DFT results

At the N12 level, the (100) face of tantalum nickel germanide (TaNiGe) [Pnma, No. 62] (9.3 Å film) shows a vacuum work function of 4.51 eV.
At the MGGAC level, the (110) surface of USb [Pm-3m] (7.8 Å film) shows a vacuum work function of 3.92 eV.